Simulation summary

According to r2SCAN+rVV10, Sc4SbTe3 (Cmmm) has an average interband dielectric loss factor ε″ over the 800–2500 nm band of 6.1.
At the DFT (r2SCAN) level, Dy3CoGaS7 (P63) shows a principal EFG component Vzz at the Co site of -9.86 ×10²¹ V/m², a Co quadrupolar asymmetry parameter ηQ of 0.30, a magnitude of the Co quadrupole coupling constant of 100 MHz, a highest ν_NQR(Co) of 21.3 MHz, a principal EFG component Vzz at the Ga site of -0.36 ×10²¹ V/m² and a Ga quadrupolar asymmetry parameter ηQ of 0.21.
According to r2SCAN with spin–orbit coupling, ZnSr₂SbAs (Cmc2₁) has a spin-orbit-induced spin splitting in the valence band of 11 meV, a spin-splitting coefficient αVB of 0.37 eV Å, a CB spin splitting of 4 meV and a spin-splitting coefficient αCB of 0.34 eV Å.
At the DFT (r2SCAN) level, GaScSr₂S₅ (Cmc2₁) shows a magnitude of the Ga quadrupole coupling constant of 20.3 MHz and a highest ν_NQR(Ga) of 10.9 MHz.
At the DFT (r2SCAN) level, Cu₄Ni₂Sc (I4/mmm) shows a resistivity–mean free path product along the worst axis of 20.3 ×10⁻¹⁶ Ω m².
According to r2SCAN shifted to the HSE06 gap with spin–orbit coupling, ThBa₂PoO₆ (R-3) has a direct-transition absorption onset at α = 1 × 10⁴ cm⁻¹ of 2.99 eV, a theoretical energy difference ΔE (absorption onset minus band gap) of 0.00 eV, a direct-transition absorption onset at α = 10 × 10⁴ cm⁻¹ of 3.32 eV, a direct-transition absorption coefficient α(589 nm) of 0.00 per μm and a theoretical maximum power conversion efficiency of a 0.5 μm thick solar cell from direct absorption of 4.6 %.
According to r2SCAN+U, Re₂CuBa₄O₁₂ (C2/m) has an energy above hull (E_hull) of 0.0 meV/atom, a mass density of 7.43 g/cc and a SOC-corrected formation energy of -2.490 eV/atom.
According to r2SCAN+U, monoclinic ferric sulphate has a magnetic moment per atom of 0.0 μ_B/atom.
At the DFT (r2SCAN) level, alpha-trimagnesium dinitride shows a bulk/shear modulus ratio of 1.39, a vl of 9.23 km s⁻¹, a sound velocity vT (shear mode) of 5.59 km s⁻¹, a Debye sound velocity vD of 6.18 km s⁻¹, a T_Debye of 798 K and a minimum lattice thermal conductivity of 2.1 W m⁻¹ K⁻¹.
According to r2SCAN+rVV10, C₁₃H₁₈N₂O (P2₁) has an energy above hull (E_hull) of 138 meV/atom, a cohesive energy of the solid of 4.69 eV/atom and a mass density of 1.32 g/cc.
At the r2SCAN+rVV10 level, C₃H₅CuIN₃S (P2₁/c) shows a dE_g/dP of -45.2 meV/GPa, a theoretical volumetric deformation potential of the energy gap of 0.66 eV, a theoretical hydrostatic deformation potential of the lowest direct gap (dE/d ln V) of 0.66 eV and a bulk modulus of 14.5 GPa.
At the r2SCAN+rVV10 shifted to the HSE06 gap level, K2MgZr2S6 (C2/m) shows a n(589 nm, E ⊥ ab) of 2.33, an index of refraction along a at a wavelength of 589 nm of 2.66 and a refractive index along the b axis at 589 nm of 2.66.